Compound & Space group & Functional & Colour CIELAB (L*) & Colour CIELAB (a*) & Colour CIELAB (b*) & Colour CIELAB (C*) \\
\hline
Ag$_{6}$GaMg & P$\bar{1}$, triclinic & r2SCAN & 92 & 2 & 5 & 5 \\
CuMgPdPt & Pmmm, orthorhombic & r2SCAN & 82 & -2 & 1 & 2 \\